DFT-r2SCAN run on TaC (tantalum carbide) [Fm3̄m, No. 225], in shear on (110) along [1-10], other stresses relaxed (remark: past the first instability in r2SCAN) finished: interatomic distance of the most elongated Ta-C neighbor pair at 10.5% applied shear strain = 2.371 Å, interatomic distance of the most elongated Ta-C neighbor pair at 14% applied shear strain = 2.428 Å, interatomic distance of the most elongated Ta-C neighbor pair at 17.5% applied shear strain = 2.489 Å, interatomic distance of the most elongated Ta-C neighbor pair at 19.8% applied shear strain = 2.529 Å, interatomic distance of the most elongated Ta-C neighbor pair at 21% applied shear strain = 2.552 Å, interatomic distance of the most elongated Ta-C neighbor pair at 22.8% applied shear strain = 2.585 Å